First-principles data

Q: What does r2SCAN meta-GGA give for NiTaHfSi2 [C2/m, #12]?
A: The volume is 14.7 Å³ per atom.